Q: What does LDA give for BaPbZr2O6 [Amm2]?
A: The hole mass (harmonic mean over directions) is 1.605 m_e.

Q: What does PBE give for Bi3AsO7 [P-1] (under biaxial strain of +1% in the (001) plane) (remark: doubtful)?
A: The hole mass (harmonic mean over directions) is 1.847 m_e.

Task: estimate the PBE+rVV10L result for ZrTi2S6 [P-3m1] (using the ZrSn2S6 cell parameters).
Answer: hole mass (harmonic mean over directions) 0.791 m_e

Task: estimate the PBEsol result for Zn2SSe [P3m1].
Answer: hole mass (harmonic mean over directions) 0.318 m_e

Q: What does LAK give for Sc3InN4 [R-3m] (-1% biaxial strain in the (0001) plane)?
A: The hole mass (harmonic mean over directions) is 0.422 m_e.

Q: What does PBE give for ZnCdGa4O8 [F-43m] (remark: doubtful)?
A: The hole mass (harmonic mean over directions) is 1.957 m_e.

Task: estimate the GLLB-SC result for ZrGeSi2O8 [C2] (-1.5% biaxial strain in the (100) plane).
Answer: hole mass (harmonic mean over directions) 3.837 m_e

Q: What does PBEsol give for Pb5SSe2Te2 [R3m] (under biaxial strain of +1.2% in the (0001) plane)?
A: The hole mass (harmonic mean over directions) is 0.110 m_e, the energy relative to the unstrained cell is 1.800 meV/atom and the mean in-plane stress, positive in tension is 0.819 GPa.

Q: What does PBEsol give for cubic antiperovskite Na3OCl (under biaxial strain of +2% in the (111) plane)?
A: The hole mass (harmonic mean over directions) is 1.687 m_e, the energy relative to the unstrained cell is 2.766 meV/atom and the mean in-plane stress, positive in tension is 1.296 GPa.

Q: What does LAK give for ZrHfO4 [P-4m2] (remark: doubtful)?
A: The hole mass (harmonic mean over directions) is 1.241 m_e.

Q: What does LDA give for K3Cl2I [P-6m2] (under an applied pressure of 8 GPa)?
A: The hole mass (harmonic mean over directions) is 0.684 m_e.

Task: estimate the r²SCAN result for θ-Al2O3.
Answer: hole mass (harmonic mean over directions) 3.760 m_e

Task: estimate the PBE+D3(BJ) result for BiSeI [Pnma] (uniaxial strain ε = -0.8% along [010]) (remark: doubtful).
Answer: hole mass (harmonic mean over directions) 0.585 m_e

Task: estimate the rSCAN result for AgScF4 [R-3m] (using the NaScF4 cell parameters).
Answer: hole mass (harmonic mean over directions) 3.220 m_e

Q: What does PBEsol give for ScYAl2O6 [P4/mmm]?
A: The hole mass (harmonic mean over directions) is 0.683 m_e, the shear modulus (Hill average) is 137.7 GPa, the Young's modulus (Hill average) is 340.5 GPa, the elastic constant C11 is 407.0 GPa and the elastic constant C12 is 122.7 GPa.

Q: What does PBEsol give for 3C-SiC (under biaxial strain of +0.5% in the (001) plane)?
A: The hole mass (harmonic mean over directions) is 0.587 m_e, the energy relative to the unstrained cell is 0.669 meV/atom and the mean in-plane stress, positive in tension is 2.111 GPa.
Experimentally, unstrained SiC (3C, F-43m) has a hole mass of 0.45 m_e.

Task: estimate the PBE result for WMo3O12 [Pm].
Answer: hole mass (harmonic mean over directions) 1.752 m_e

Task: estimate the WC result for tetragonal SnTiO3.
Answer: hole mass (harmonic mean over directions) 0.452 m_e

Task: estimate the PBEsol result for MgCdHfGeO6 [R3].
Answer: hole mass (harmonic mean over directions) 2.052 m_e

Q: What does PBE give for Al4As3Sb [Cm] (under biaxial strain of +1% in the (010) plane)?
A: The hole mass (harmonic mean over directions) is 0.206 m_e, the energy relative to the unstrained cell is 1.985 meV/atom and the mean in-plane stress, positive in tension is 1.286 GPa.

Task: estimate the BLYP result for Pb3SnTi2O9 [Cm] (+0.5% uniaxial strain along [010]) (remark: doubtful: the cell may not be fully relaxed).
Answer: hole mass (harmonic mean over directions) 0.630 m_e

Task: estimate the PBE result for In2GaAl3N6 [P3m1] (under an applied pressure of 10 GPa).
Answer: hole mass (harmonic mean over directions) 0.694 m_e

Q: What does PBEsol give for SrPdF4 [I4/mcm] (on the lattice of BaPdF4) (remark: doubtful)?
A: The hole mass (harmonic mean over directions) is 5.491 m_e.

Task: estimate the PBE result for Pb2ZrSnO6 [P4/mmm] (remark: doubtful).
Answer: hole mass (harmonic mean over directions) 1.655 m_e

Q: What does rev-vdW-DF2 give for Cs2NaYF6 [Fm-3m] (remark: doubtful)?
A: The hole mass (harmonic mean over directions) is 3.648 m_e.

Task: estimate the PBE result for NaSbS2 [R-3m] (remark: doubtful).
Answer: hole mass (harmonic mean over directions) 0.765 m_e

Q: What does PBE+D3(BJ) give for alpha-Si3N4 (under biaxial strain of +0.5% in the (0001) plane)?
A: The hole mass (harmonic mean over directions) is 1.412 m_e.

Q: What does PBEsol give for ScLuTa2O8 [P2]?
A: The hole mass (harmonic mean over directions) is 2.304 m_e.

Q: What does PBE give for Sr2CaZr3O9 [P4/mmm] (under an applied pressure of 4.5 GPa) (remark: doubtful)?
A: The hole mass (harmonic mean over directions) is 1.247 m_e.

Q: What does LDA+SOC give for HfSnS4 [P-3m1]?
A: The hole mass (harmonic mean over directions) is 0.715 m_e.

Task: estimate the rev-vdW-DF2 result for PbZnO2 [P4mm] (remark: doubtful).
Answer: hole mass (harmonic mean over directions) 0.870 m_e

Task: estimate the r2SCAN+rVV10 result for GaAl2SbAs2 [P3m1] (remark: doubtful: the gap is so narrow that the bands may be inverted).
Answer: hole mass (harmonic mean over directions) 0.189 m_e